| Formula | Case | Functional | Remark | Result |
|---|---|---|---|---|
| amorphous gallium-zinc oxide (1:5 Ga:Zn) | O atom (neighbours Ga at 1.85 Å (which has 4 O), Zn at 1.98 Å (4 O), Zn at 1.98 Å (4 O), Zn at 2.33 Å (5 O)), pristine structure from quench run 7, 1 eV line broadening, absolute energy scale set by the measured peak of ZnO | r²SCAN with a full core hole | such values missed their lab check; a learned potential made the glass | O K-edge XANES onset energy at σ = 0.25 Mb 532.25 eV; centroid energy of the O K-edge absorption spectrum between 528 and 548 eV 538.53 eV; position of the 1st of 2 absorption peaks at the O K edge 535.8 eV; E$_{peak}$ (O K-edge XAS, 2nd of 2 peaks) 544.8 eV |
| amorphous gallium-zinc oxide (1:2 Ga:Zn) | O atom (neighbours Ga at 1.85 Å (which has 4 O), Zn at 2.02 Å (4 O), Zn at 2.03 Å (4 O), Zn at 2.20 Å (4 O); 2.89 Å from the defect) at an O vacancy (charge 0; the missing O was bonded to 2 Ga and 1 Zn; nearest metals Ga at 1.5 Å, Ga at 1.6 Å, Zn at 2.0 Å, Zn at 2.7 Å and Zn at 3.6 Å), broadening width 1 eV, energies corrected to reproduce the experimental peak in ZnO | r²SCAN with half a core hole | such values missed their lab check; a learned potential made the glass | O K-edge XANES onset energy at σ = 0.25 Mb 531.82 eV; centroid energy of the O K-edge absorption spectrum between 528 and 548 eV 538.94 eV; position of the 1st of 3 absorption peaks at the O K edge 534.0 eV; E$_{peak}$ (O K-edge XAS, 2nd of 3 peaks) 537.1 eV; energy position of peak 3 of 3 in the O K-edge absorption spectrum 543.3 eV |
| low-density amorphous InGaZnO$_4$ (5.24 g/cm³) | O atom (neighbours Ga at 1.82 Å (which has 4 O), Zn at 1.88 Å (4 O), In at 2.16 Å (5 O)), pristine structure from quench run 7, 1 eV line broadening, absolute energy scale set by the measured peak of ZnO | r²SCAN with half a core hole | such values missed their lab check; a learned potential made the glass | O K-edge XANES onset energy at σ = 0.25 Mb 531.97 eV; centroid energy of the O K-edge absorption spectrum between 528 and 548 eV 539.11 eV; position of the 1st of 4 absorption peaks at the O K edge 534.2 eV; E$_{peak}$ (O K-edge XAS, 2nd of 4 peaks) 539.6 eV; energy position of peak 3 of 4 in the O K-edge absorption spectrum 541.3 eV; oxygen K-edge absorption peak energy (4th of 4 peaks) 545.6 eV |
| a-In–Ga–Zn–O with cation ratio In:Ga:Zn = 10:1:1 | O atom (neighbours Ga at 1.85 Å (which has 4 O), Zn at 2.07 Å (5 O), In at 2.12 Å (4 O); 3.01 Å from the defect) at an O vacancy (charge 0; the missing O was bonded to 3 In and 1 Ga; nearest metals Ga at 1.7 Å, In at 1.9 Å, In at 2.4 Å, In at 2.9 Å and In at 3.5 Å), broadening width 1 eV, energies corrected to reproduce the experimental peak in ZnO | r²SCAN with half a core hole | such values missed their lab check; a learned potential made the glass | O K-edge XANES onset energy at σ = 0.25 Mb 531.20 eV; centroid energy of the O K-edge absorption spectrum between 528 and 548 eV 538.65 eV; position of the 1st of 3 absorption peaks at the O K edge 534.9 eV; E$_{peak}$ (O K-edge XAS, 2nd of 3 peaks) 537.0 eV; energy position of peak 3 of 3 in the O K-edge absorption spectrum 544.6 eV |